Computed values

transition-state theory on ωB97M-V//r2SCAN+rVV10 gives the etch step (*O)2(*S)SiF + H2O(g) → (*O)(*S)SiF(OH) + *OH (H2O breaking the Si-O back bond; S in place of one of the site's O neighbours) on α-cristobalite SiO2(101) with 4.9 single silanols per nm² (1.63 nm² cell) (remark: r2SCAN+rVV10 missed its lab check on barriers) a lg(r/s⁻¹) per free surface site at 25 °C, starting from the gas at a pressure of 1 Torr of -20.0, a lg(r/s⁻¹) per free surface site at 250 °C, starting from the gas at a pressure of 1 Torr of -10.7, a lg(r/s⁻¹) per free surface site at 600 °C, starting from the gas at a pressure of 1 Torr of -5.6, a log10 k_ads→TS (s⁻¹) at 25 °C, adsorbed state as reactant of -18.9, a log10 k_ads→TS (s⁻¹) at 250 °C, adsorbed state as reactant of -5.8 and a log10 k_ads→TS (s⁻¹) at 600 °C, adsorbed state as reactant of 1.2.
ωB97M-V/SMD//B3LYP-D4 gives the aqueous GeF₃-OGe(OH)₃ + F⁻ reaction (Ge–O cleavage, GeO₂ cluster model) (associative pathway, 3 additional explicit waters, etchant concentration 1 mol/L) (remark: this method missed its lab check) a complexation free energy at 25 °C (reactant complex minus separated reactants) of 15.3 kJ mol⁻¹, a ΔG(INT1, adduct) at 25 °C relative to separated reactants of -66.4 kJ mol⁻¹, a Gibbs energy at 25 °C of the second transition state, where the germanium–oxygen bond forms, referenced to infinitely separated reactants of -59.2 kJ mol⁻¹, a G_rel of intermediate 2 (adduct, 25 °C, reference: reactants at infinite separation) of -89.6 kJ mol⁻¹, a ΔG(separated reactants → TS3) at 25 °C with 3 H transfers in TS3 of -55.2 kJ mol⁻¹ and a relative free energy ΔG of the adduct INT3 at 25 °C with the separated reactants as reference of -73.8 kJ mol⁻¹.
LAK gives PdNa₂H₂ in #139 (relaxed using the r2SCAN functional) an areal ballistic conductance for transport normal to the (001) plane of 0.0177 ×10¹⁵ S/m², an areal ballistic conductance for transport normal to the (100) plane of 0.0734 ×10¹⁵ S/m², an areal ballistic conductance for transport normal to the (110) plane of 0.0766 ×10¹⁵ S/m², an areal ballistic conductance for transport normal to the (101) plane of 0.0703 ×10¹⁵ S/m² and an areal ballistic conductance for transport normal to the (111) plane of 0.0749 ×10¹⁵ S/m².
scalar-relativistic ωB97M-V predicts that a single gas-phase pair of neutral Br and Lu atoms (lowest-energy state found, with respect to the isolated atoms) (remark: not checked against measurements) has a two-body interaction energy at 0.35 Å separation of 8544.5 eV, a two-body interaction energy at 0.4 Å separation of 5800.3 eV, a two-body interaction energy at 0.45 Å separation of 4078.5 eV, a two-body interaction energy at 0.5 Å separation of 2937.5 eV, a two-body interaction energy at 0.6 Å separation of 1553.1 eV and a two-body interaction energy at 0.7 Å separation of 860.1 eV.
ωB97M(2) with measured sublimation enthalpies and rev-vdW-DF2's formation energy of the solid predicts that the reaction Ta((CH3)3CN)(N(CH3)2)3(g) + 2/3 Si3H8(g) → TaSi2(s) + CH3C(CH2)CH3(g) + 2 CH3NCH2(g) + 2 HCN(g) + 37/6 H2(g) (remark: the same calculation in ωB97M-V missed its lab check) has a ΔH_298K for the reaction of 5.32 eV.
r2SCAN-D4//ωB97X-D3(BJ) predicts that the DEA reaction of an isolated Pd(OAc) molecule yielding Pd⁻ and neutral OAc (remark: not checked against measurements) has a thermochemical onset at 0 K of 2.23 eV.
r2SCAN+rVV10 gives initially clean Al(111) after adsorption of 3.6 O atoms per nm² (cell area 0.83 nm²) (remark: this method missed its lab check on level shifts) a work function of 4.12 eV and a work function change relative to the unmodified surface of -0.07 eV.
ωB97M-V//ωB97X-D3(BJ) gives the gas-phase dissociative electron attachment e⁻ + YCl3(NCMe) → YCl2(NCMe)⁻ (rearranged) + Cl (NCMe: acetonitrile) (remark: not checked against measurements) a thermochemical onset at 0 K of 1.67 eV.
PBEsol on HSE06 geometries gives a V_O center in alpha-Al₂O₃ in #167 (charge +1, spin 1/2, about C2 symmetry, nucleus: O with 4 Al at 1.84 to 1.99 Å, 1.84 Å from the atom with the most spin, mean of 2 alike) an isotropic ¹⁷O hyperfine constant A_iso of -9.30 MHz, an anisotropic part b of the ¹⁷O hyperfine interaction (A∥ = a_iso + 2b) of -2.12 MHz, a CQ(¹⁷O) of 2.38 MHz and a Voronoi spin population of the atom of 0.015 electrons.
PBEsol ΔSCF on r2SCAN+rVV10 geometries predicts that a surface Ti atom (bonded to 5 N, and to O of the adsorbate; 0.1 Å below the adsorbate-free surface's top heavy atom; one of 2 alike) beside reacted hexafluoroacetylacetone (enol) (split into C5H2F5O2 (on Ti) and F (on Ti)) on bare (100) face of TiN (adsorbed at an areal density of 0.86/nm²) (remark: its lab check passed, but had no case like this; other products may be lower) has a Ti 2p3/2 core-level shift with respect to the substrate line of 0.14 eV.
B2GP-PLYP-D3(BJ)//ωB97X-D3(BJ) predicts that the gas-phase dissociation AlMe3(OMe2) → AlMe3 + Me2O (remark: not checked against measurements) has a BDE at 0 K of 0.84 eV.
HSE06 (partly with r2SCAN force constants) + T-matrix gives a C_Ga center in zinc-blende GaSb (q = +1) (remark: not checked against measurements; the defect's scattering is probably a little low; a weak resonance can come from the cell's size) a resonant frequency of phonon–defect scattering of 2.8 THz.
RPBE//rev-vdW-DF2 predicts that the reaction Ir(acac)* → Ir* + acac* on Ir(111) (acac: acetylacetonate) has a forward activation barrier from the adsorbed reactant of 1.36 eV.
PBE0-D3(BJ) on r2SCAN+rVV10 geometries gives the reaction Si-Si + H2 → Si-H + H-Si of one molecule with one Si-Si bond in a-SiC:H with 42 at.% H (modeled as Si₄₀C₄₄H₆₀) (reaction at one typical bond 2.28 Å long, with 2 C and 2 Si around the attacked silicon and 3 C and 1 Si around the outgoing one, whose remaining bonds lie 103°, 112° and 117° from the reacting bond) (remark: the glass is a bond-switching model) a calculated Γ-point band gap of the cell before the molecule is introduced of 4.35 eV, a calculated Γ-point electronic gap of the cell in the initial state (molecule in place, not yet reacted) of 4.34 eV and a calculated cell bandgap at the Γ point after the reaction of 4.38 eV.
PBEsol + defect scattering theory gives TiSi₂ in #63 (remark: not checked against measurements; this defect holds the excess only above a site fraction of about 8e-04 at 400 °C) a residual resistivity per at.% of excess Ti (dilute limit, with Ti on Si's site as the compensating defect, at the 4c Si site whose nearest neighbor is Si at 2.38 Å) of 39.1 μΩ cm.
r2SCAN+rVV10 gives Zn and Hf co-doped wurtzite AlN (4.17% and 4.17% of cation sites, respectively) (0 GPa, Al₄₄Zn₂Hf₂N₄₈ quasirandom supercell, single configuration) (remark: this method missed its lab check) an electromechanical coupling factor kt² of 8.0 %.
r2SCAN meta-GGA predicts that tetragonal (P42/nmc) ZrO2 with Ti on 12.5% of the cation sites (clamped to the polar phase's (111) plane at +2% biaxial strain, in its own lowest orientation, one quasi-random Zr28Ti4O64 cell) (remark: not checked against measurements; the tetragonal cell is distorted, and is tetragonal only on average) has an average high-frequency dielectric constant ε∞ of 5.11.
HSE06 hybrid DFT predicts that an interstitial H defect in the near-interface region of model 2 of the SiO₂/Si(001) stack (0.1 Å deep in the Si from interface 2, bonds to 2 Si at charge +1 vs. 1 Si at charge -1) (remark: one site in one model) has a net magnetic moment (spin only) in charge state +1 of 0.00 Bohr magnetons, a nearest-neighbour distance of the H atom (H–Si), q = +1 of 1.647 Å and an IAO charge of the H atom, charge state +1 of -0.19 e.
HSE06 hybrid DFT predicts that the Cl_O defect in a-In-Ga-O (In/Ga = 1/2) (site: O, original coordination: 4 Ga (1.88, 1.94, 2.03, 2.07 Å)) (remark: a learned potential made the glass; not checked against measurements; one site in one model; includes a lasting rearrangement of the glass) has a reaction energy for filling the oxygen vacancy with ½Cl₂ (charge state 0 → +1, Fermi level at the CBM, negative if favorable) of -0.30 eV and a reaction energy for filling the oxygen vacancy with ½Cl₂ (charge state +2 → +1, Fermi level at the CBM, negative if favorable) of -0.60 eV.
r2SCAN+rVV10 predicts that Sc/Nb co-substituted Pca2₁ ZrO₂ (Sc on 12.5% of cation sites, Nb on 12.5% of cation sites) (zero stress, one Zr₂₄Sc₄Nb₄O₆₄ SQS supercell, coherent switching, oxygen moving across the cation planes, Pbcm pathway) has a volume per cation at the transition state of 32.62 Å³ and a calculated E_gap (at the transition state) of 3.50 eV.
HSE06 + Boltzmann transport with a constant mean free path predicts that TlSr in #221 (relaxed using the r2SCAN functional) (remark: the same calculation in r2SCAN missed its lab check) has an ordinary Hall effect (OHE) coefficient at 295 K (weak field, negative for electrons) of -0.057 ×10⁻¹⁰ m³/C.
CCSD(T)//ωB97X-D3(BJ) predicts that the electron-attachment-induced fragmentation of vapor-phase MoO₂H₂ into Mo(O)H₂⁻ and neutral O (remark: not checked against measurements; some of this molecule's thresholds have a large triples correction; a ground state's spin is unsure; spin-contaminated) has a thermochemical onset at 0 K of 5.28 eV.
ωB97M-V/SMD//B3LYP-D4 with no outer waters gives the aqueous conversion of [CeF2(H2O)6]⁺ (dodecahedral, doublet) to [CeF2(H2O)4]⁺ (octahedral, doublet) (balanced with H2O(l)) (remark: not checked against measurements) a standard Gibbs free energy change at 25 °C of -0.7 kJ mol⁻¹.
one-shot HSE06 on r2SCAN+rVV10 orbitals and geometries gives a free-standing (110) slab of polar orthorhombic (Pca21) Hf₀.₅Zr₀.₅O₂ with 8 cation layers (polarization along c, alternating Hf and Zr planes, 3 O per 37 Å² cell on each surface replaced by 2 F each) (remark: not checked against measurements; it may have no barrier to the lower form; only metastable) a surface formation energy (mean of both faces, relative to the crystal and free HF and H2O at 0 K) of -0.94 J/m^2, an E_rel w.r.t. bulk monoclinic P21/c, HF(g) and H₂O(g) at 0 K of -203.8 meV per cation, a reaction energy relative to the bare film per O replaced by 2 F, consuming HF and releasing H₂O (negative if favorable) of -1.941 eV and a change in ionization potential relative to the bare film (from the bulk VBM, averaged over both surfaces) of 3.67 eV.
HSE06 hybrid DFT predicts that YCd3 in Fm-3m (r2SCAN structure) has an areal ballistic conductance for transport normal to the (001) plane of 0.452 ×10¹⁵ S/m², an areal ballistic conductance for transport normal to the (110) plane of 0.481 ×10¹⁵ S/m² and an areal ballistic conductance for transport normal to the (111) plane of 0.516 ×10¹⁵ S/m².
transition-state theory on rev-vdW-DF2//r2SCAN+rVV10 predicts that tricarbonyl(trimethylenemethane)ruthenium adsorbed on a full inhibitor layer of aniline (bound by aniline → C6H6N* + H*; 2.7 per nm²) on NiSi(010) (bare, space group Pnma, shortest axis b) (supercell area of 1.13 nm²) (remark: not checked against measurements; the slab has a lower form; with estimated vibrations) has an Arrhenius activation energy of molecular desorption at 250 °C of 0.56 eV, a base-10 logarithm of the rate constant for desorption of the intact molecule in s⁻¹ at 150 °C of 10.9, a base-10 logarithm of the rate constant for desorption of the intact molecule in s⁻¹ at 250 °C of 12.2 and a base-10 logarithm of the rate constant for desorption of the intact molecule in s⁻¹ at 350 °C of 13.0.
r2SCAN meta-GGA predicts that a W_Si center in 4H-SiC in #186 (at the k site of Si, total magnetic moment 0 μ_B for q = +2 and 1 μ_B for q = +1) (remark: such values missed their lab check) has an emission bandwidth at 0 K for electron capture by a center of charge +2 of 0.37 eV.
HSE06 on r2SCAN geometries gives an In atom (bonded to 6 O at 2.11 to 2.32 Å) in amorphous InGaZnO4 of low density (5.53 g/cm³) (defect-free, quenched sample 1) (remark: such values missed their lab check, which had only other elements; a learned potential made the glass) a C_Q (e²qQ/h) of ¹¹⁵In of -167 MHz.
r2SCAN+rVV10 predicts that the reaction N-H* + MoO2(acac)2 → N-MoO2(acac)* + Hacac (MoO2(acac)2 = bis(acetylacetonato)dioxomolybdenum) at a full inhibitor layer of acetic acid (bound by AcOH + NH2* → C2H3O2* + NH3; 4.3 per nm²), less one molecule per cell, on a-Si₃N₄ surface bearing 4.3 NH₂ groups and 4.3 NH groups per nm² (supercell area of 1.16 nm²) (remark: not checked against measurements; its edge-sharing tetrahedra may be unusually reactive; one patch of a glass that a learned potential made; the slab has a lower form) has an ETS relative to the separated reactants of 0.36 eV, a ΔETS = ETS(with inhibitor) − ETS(without inhibitor), best site on each surface of 0.86 eV, a reaction energy before product desorption, relative to the separated reactants of -0.62 eV and a reaction energy from the separated reactants to the separated products of -0.01 eV.
r2SCAN-D4//ωB97X-D3(BJ) predicts that the gas-phase ion-pair dissociation e⁻ + BH₂(NH₂) → BH(NH₂)⁺ + H⁻ + e⁻ (remark: not checked against measurements) has a thermochemical onset at 0 K of 10.72 eV.
scalar-relativistic PBE0 predicts that a single gas-phase pair of neutral Si and Ru atoms (lowest-energy state found, zero impact parameter, as a function of c.m. collision energy) (remark: not checked against measurements) has a minimum approach distance at an energy of 1 eV of 1.619 Å, a minimum approach distance at an energy of 3 eV of 1.558 Å, a minimum approach distance at an energy of 10 eV of 1.422 Å, a minimum approach distance at an energy of 30 eV of 1.231 Å, a minimum approach distance at an energy of 100 eV of 0.994 Å and a minimum approach distance at an energy of 300 eV of 0.762 Å.
HSE06 + Boltzmann transport with a constant mean free path predicts that MoPt in Pmma (r2SCAN structure, axes b < a < c) (remark: not checked against measurements) has a transverse orbital magnetoresistance Δρ/ρ at Bλ = 100 T nm (averaged over three axes) of 0.71 %, a transverse orbital magnetoresistance Δρ/ρ at Bλ = 1000 T nm (averaged over three axes) of 22 %, a longitudinal orbital MR ratio [ρ(B) − ρ(0)]/ρ(0) at Bℓ = 100 T nm, three-axis mean of 0.25 % and a longitudinal orbital MR ratio [ρ(B) − ρ(0)]/ρ(0) at Bℓ = 1000 T nm, three-axis mean of 5.8 %.